Simulation summary

With r²SCAN, we obtain for an O atom (bonded to 2 In and 2 Ga; 3.53 Å from the defect) at two interstitial H from a split H2 (charge 0; as one H on metal and a hydroxyl; the metals nearest to either H are In at 1.8 Å, Ga at 2.3 Å, In at 2.7 Å, In at 2.7 Å and In at 2.8 Å) in amorphous indium-gallium oxide (1:1 In:Ga) (remark: such values missed their lab check; a learned potential made the glass) a nuclear quadrupole coupling constant C_Q of ¹⁷O of 2.95 MHz and an asymmetry parameter of the nuclear quadrupole interaction of 0.21. With r²SCAN, we obtain for an O atom (bonded to 1 In and 3 Zn; 2.96 Å from the defect) at an O vacancy holding one H (charge -1; as H on metal; the missing O was bonded to 3 In; nearest metals In at 2.1 Å, In at 2.2 Å, In at 2.3 Å, Zn at 3.1 Å and Zn at 3.2 Å) in amorphous indium-zinc oxide (1:1 In:Zn) (remark: such values missed their lab check; a learned potential made the glass; it may ionize in a larger cell; metals trap two of the electrons, and in HSE06 such forms are almost never as stable as charge +1) a nuclear quadrupole coupling constant C_Q of ¹⁷O of -1.44 MHz and an asymmetry parameter of the nuclear quadrupole interaction of 0.25. With HSE06 on r²SCAN geometries, we obtain for an O atom (bonded to 3 In and 1 Ga at 1.88 to 2.32 Å) in amorphous In-Ga-Zn-O (In:Ga:Zn = 4:1:1) (defect-free, quenched sample 7) (remark: such values missed their lab check; a learned potential made the glass) a nuclear quadrupole coupling constant C_Q of ¹⁷O of -3.31 MHz. Calculations on an O atom (bonded to 3 In; 3.45 Å from the defect) at interstitial H (charge -1; as a hydroxyl; nearest metals Ga at 2.3 Å, Zn at 2.6 Å, In at 2.7 Å, Ga at 2.8 Å and In at 2.8 Å) in amorphous In-Ga-Zn-O (In:Ga:Zn = 3:1:2) with LAK on r²SCAN geometries (remark: such values missed their lab check; a learned potential made the glass; it may ionize in a larger cell; metals trap two of the electrons, and in HSE06 such forms are almost never as stable as charge +1) yield a nuclear quadrupole coupling constant C_Q of ¹⁷O of 3.45 MHz.